ordered CaNbSn0.5Ge0.5 (No. 63) was studied in vdW-DF2 (remark: doubtful: it includes the strain energy of another functional's geometry), where its energy of mixing from CaNbGe and CaNbSn in the I4/mmm structure equals 17.38 meV/atom.